r2SCAN molecular dynamics run on fluorinated anatase TiO2(001), with 4.7 terminal F per nm², recoil ejection of TiF from the surface, E_recoil = 15.42 eV applied to TiF as a whole along the outward surface normal, 4 Ti-O surface bonds, Ti 1.45 Å below the topmost atom, 1.28 nm² cell, 0 K, single trajectory, desorbing fragment = kicked atoms and any ligands dragged along, minus those lost finished: rise of the departing fragment at a time of 8.05 fs = 0.53 Å, rise of the departing fragment at a time of 16.15 fs = 1.02 Å, rise of the departing fragment at a time of 26 fs = 1.54 Å, rise of the departing fragment at a time of 37.24 fs = 2.01 Å, rise of the departing fragment at a time of 53.52 fs = 2.54 Å, rise of the departing fragment at a time of 74.21 fs = 3.02 Å
r2SCAN molecular dynamics run on reconstructed clean m-HfO2(001) surface, subsequently with O exchanged for 2 F (8.5 per nm²), recoil ejection of HfF from the surface, 6.349 eV kick of the HfF group as a whole away from the surface along its normal, attached through 1 Hf-O and 5 Hf-F bonds, Hf 1.57 Å below the topmost atom, 1.06 nm² cell at 0 K, one trajectory, fragment = kicked atoms with any co-departing ligands, minus dropped ones (remark: may be off, as the trajectory didn't conserve energy well) finished: rise of the departing fragment at a time of 23.04 fs = 0.55 Å, rise of the departing fragment at a time of 47.04 fs = 1.04 Å, rise of the departing fragment at a time of 77.04 fs = 1.52 Å, rise of the departing fragment at a time of 116.04 fs = 2.01 Å, rise of the departing fragment at a time of 167.04 fs = 2.53 Å, rise of the departing fragment at a time of 229.57 fs = 3.01 Å
r2SCAN molecular dynamics run on HCl-modified (0.9 nm⁻²) reconstructed a-Si3N4 surface with NH2 and NH, recoil ejection of SiCl from the surface, E_recoil = 31.97 eV applied to SiCl as a whole along the outward surface normal, 3 Si-N surface bonds, Si 2.31 Å below the topmost atom, 1.16 nm² cell, 0 K, single trajectory, desorbing fragment = kicked atoms and any ligands dragged along, minus those lost (remark: a learned potential made the glass) finished: rise of the departing fragment at a time of 44.96 fs = 3.52 Å, rise of the departing fragment at a time of 52.57 fs = 4.01 Å
r2SCAN molecular dynamics run on Si(111), with one H on each top Si atom, then modified (added HF: 3.5 per nm²), recoil ejection of F from the surface, kick along the outward normal to the F atom, which has 1 F-Si bond to the surface and lies 0.28 Å below the highest atom, 1.15 nm² cell at 0 K, one trajectory after a recoil of 4.66 eV, the departing fragment being the kicked atoms with any ligands that hung on them, less any that have broken away (remark: may be off, as the trajectory didn't conserve energy well) finished: rise of the departing fragment at a time of 435.51 fs = 3.51 Å
r2SCAN molecular dynamics run on α-Al2O3(0001) originally bare, then O → 2 F substitution at 5.1 per nm², recoil ejection of AlF from the surface, 7.644 eV kick of the AlF group as a whole away from the surface along its normal, attached through 2 Al-O and 2 Al-F bonds, Al 1.15 Å below the topmost atom, 1.37 nm² cell at 0 K, one trajectory, fragment = kicked atoms with any co-departing ligands, minus dropped ones (remark: may be off, as the trajectory didn't conserve energy well) finished: rise of the departing fragment at a time of 9.29 fs = 0.51 Å, rise of the departing fragment at a time of 21.17 fs = 1.04 Å, rise of the departing fragment at a time of 35.74 fs = 1.51 Å, rise of the departing fragment at a time of 63.8 fs = 2.04 Å, rise of the departing fragment at a time of 102.75 fs = 2.52 Å, rise of the departing fragment at a time of 141.75 fs = 3.01 Å
r2SCAN molecular dynamics run on ZrO2(-111) (monoclinic), bare then modified, O ⟶ 2 F at 0.8 nm⁻², recoil ejection of ZrF from the surface, E_kick = 21.11 eV away from the surface along its normal, on ZrF as a whole incl. bridging ligands, single run, 5 Zr-O, 1 Zr-F and 1 F-Zr anchoring bonds, Zr 1.15 Å below the topmost atom, 1.33 nm² cell, 0 K, fragment tracked as kicked atoms with attached ligands, dissociated ones removed (remark: may be off, as the trajectory didn't conserve energy well) finished: rise of the departing fragment at a time of 105.12 fs = 3.50 Å, rise of the departing fragment at a time of 148.75 fs = 4.02 Å, rise of the departing fragment at a time of 211.45 fs = 4.51 Å, rise of the departing fragment at a time of 289.43 fs = 5.01 Å